Simulation summary

Within DFT-r2SCAN, an Ir dopant on a Ga site in zinc-blende gallium antimonide (site fraction 1/16) (remark: doubtful) is found to have an energy of substitution of 1.87 eV.

A Bi dopant on an Ag site in silver(III) oxide in Fdd2 (site fraction 1/12) was studied in PET-OMat-S (machine-learned potential), where its energy of substitution equals -2.87 eV.

Within DFT-r2SCAN, a P dopant on a S site in TiAg2MgS4 in I-4 (site fraction 1/16) is found to have an energy of substitution of 2.46 eV.

Within r2SCAN+D3(BJ)-ATM, a Be dopant on a Ge site (site 2 of 2) in alpha-germanium nitride (site fraction 1/12) is found to have an energy of substitution of 1.62 eV.

A Hf dopant on a Ta site in Rh6VTa in P4/mmm (site fraction 1/4) was studied in DFT-HSE06, where its energy of substitution equals -0.58 eV.

Within MACE-MPA-0 (machine-learned potential), a Pb dopant on an In site in indium disilicate in Fd-3m (site fraction 1/8) is found to have an energy of substitution of 2.50 eV.

Within DFT-HSE06, a Pd dopant on a Pt site in In3Pt2 in P-3m1 (site fraction 1/18) is found to have an energy of substitution of 0.00 eV.

Within DFT-PBEsol, a Zr dopant on a Ti site (site 2 of 2) in Ti3C2N in C2/m (site fraction 1/15) is found to have an energy of substitution of 0.57 eV.

A Nb dopant on a Ti site (14-fold site) in AlInCu2Pt2Ti2 in P-4m2 (site fraction 1/8) was studied in DFT (LDA) (remark: doubtful: it includes the strain energy of another functional's geometry), where its energy of substitution equals 0.82 eV.

Within r2SCAN+D3(BJ), a Ta dopant on a Ga site in Ga2S2Te in I41md (site fraction 1/16) (remark: doubtful: it includes the strain energy of another functional's geometry) is found to have an energy of substitution of 1.90 eV.

A Co dopant on a Pt site (next to 6 Zn) in Zn5Pt5La2 in Pmmm (site fraction 1/10) was studied in PET-OMat-S (machine-learned potential), where its energy of substitution equals 1.67 eV.

A Ga dopant on a B site (site 1 of 3) in yttrium tetraboride in P4/mbm (site fraction 1/32) was studied in DFT (LDA) (remark: doubtful: it includes the strain energy of another functional's geometry), where its energy of substitution equals 4.83 eV.

Within DFT-r2SCAN, W substituting for Mo in MoFeIr6 in P4/mmm (1 in 4) (remark: not the ground state) is found to have an energy of substitution of -0.10 eV.

Within DFT-r2SCAN, a N dopant on an O site (site 1 of 2) in Li2H4O2BrI in Pmm2 (site fraction 1/8) is found to have an energy of substitution of 4.37 eV.

Within MACE-MPA-0 (machine-learned potential), a Ge dopant on a Ru site in Al3Ru2 in I4/mmm (site fraction 1/10) is found to have an energy of substitution of 2.44 eV.

A Cd dopant on an Al site (next to 4 As) in Al3GaPAs3 in Amm2 (site fraction 1/18) was studied in PET-OMAD-S+D3(BJ) (machine-learned potential), where its energy of substitution equals 1.48 eV.